First-principles data

Crystal, Symmetry, System, Theory, Remark, Substitutional energy [eV]
Hf₄SnC₂Se, #187, "chlorine substituting for selenium, 1/4 substitution", PET-MAD-S 1.6 (machine-learned potential), -, 0.6
Heusler VNi₂Al, -, "tin substituting for aluminum, 1/8 substitution", HSE, doubtful: it includes the strain energy of another functional's geometry, 0.8
Pd₇Ge, #225, "tin substituting for germanium, 1/4 substitution", GGA-PBEsol, -, -0.5
La₄Cu₂O, #139, "sulfur substituting for oxygen, 1/5 substitution", r2SCAN+D4, -, 2.7
Ta₃Sn, #223, "molybdenum substituting for tin, 1/8 substitution", GAM, doubtful: it includes the strain energy of another functional's geometry, 0.3
V6IrNi, Pm-3, "Mn substituting for Ni, 1 in 4", r²SCAN, -, 0.1
bcc Ta, -, "hafnium on a lattice site, 1/32 substitution", r2SCAN+SOC, doubtful: it includes the strain energy of another functional's geometry, 0.4
ordered TaMoSe₂.₅Te₁.₅, #156, "bismuth substituting for tellurium (site 1 of 3), 1/9 substitution", HSE, doubtful: it includes the strain energy of another functional's geometry, 1.4
6H-SiC, #186, "molybdenum substituting for silicon (site 3 of 3), 1/24 substitution", GGA-PBEsol, doubtful: the cell isn't fully relaxed, 4.3
Nb2MnPd, P4/mmm, "Pt substituting for Pd, 1 in 8", BEEF-vdW, -, -0.6
AlB2-type MgB₂, #191, "yttrium substituting for magnesium, 1/8 substitution", N12, -, -1.4
MgZrPtPd, #216, "copper substituting for magnesium, 1/8 substitution", PET-OMat-S (machine-learned potential), -, 1.0
Sc2Rh3Sn2, R3m, "Bi substituting for Sn (11-fold site), 1 in 8", WC, doubtful: it includes the strain energy of another functional's geometry, 0.4
Si, #206, "beryllium on a lattice site, 1/64 substitution", PET-OMat-S (machine-learned potential), -, 1.0
TaW₃S₅Se₃, #156, "molybdenum substituting for tungsten (site 1 of 3), 1/9 substitution", rVV10, -, -0.2
Sc₆Al₂O, #225, "sulfur substituting for oxygen, 1/4 substitution", GGA-PBEsol, -, 3.3
BaTaRuAs₂, #119, "aluminum substituting for arsenic, 1/10 substitution", r²SCAN, -, 1.8
RhAlCl₆, -, "cobalt substituting for rhodium in a sheet, 1/4 substitution", r²SCAN, -, 0.1
A15 Zr₃Au, -, "copper substituting for gold, 1/8 substitution", GGA-PBEsol, -, 1.6
CoAuSn₆, #148, "silver substituting for gold, 1/4 substitution", r2SCAN+SOC, doubtful: it includes the strain energy of another functional's geometry, 0.6
A15 Nb₃In, -, "zirconium substituting for niobium, 1/24 substitution", r2SCAN+SOC, doubtful: it includes the strain energy of another functional's geometry, -0.2
L10 NiCu, -, "silver substituting for nickel, 1/16 substitution", DFT-LDA, doubtful: it includes the strain energy of another functional's geometry, 0.6
V7Ni, I4/mmm, "Cu substituting for Ni, 1 in 4", OFR2, doubtful: it includes the strain energy of another functional's geometry, 0.9
ordered In₀.₇₅Al₀.₂₅As₀.₂₅Sb₀.₇₅, #25, "germanium substituting for aluminum, 1/4 substitution", MS0, doubtful: it includes the strain energy of another functional's geometry, 1.3